| Compound | Case | Theory | Remark | Result |
|---|---|---|---|---|
| Si(110) surface covered with adsorbed chlorine | reaction GeH2(g) + Cl* → GeH2Cl* (insertion in a surface bond) at a surface Si atom, 1.25 nm² cell | rev-vdW-DF2//r2SCAN+rVV10 | not checked against measurements; includes the strain of a crowded layer | energy of adsorption before reaction, with negative values for bound states -0.44 eV; reaction energy ΔE, separated reactants → product -0.13 eV |
| α-cristobalite SiO2(101) with 4.9 single silanols per nm² | etch step F2(g) → F (near the surface, with no covalent bond to it) + F (on the site's own Si), with none of the surface's bonds parted, where F isn't free, but shares its unpaired electron with O, 2.1 Å away (the first reaction of F2 near the Si-O back bond of (*O)3SiF), 1.63 nm² cell | HSE06-D3(BJ)//r2SCAN+rVV10 with a ωB97M-V cluster correction | not checked against measurements | energy of adsorption before the reaction step (negative if bound) -0.08 eV |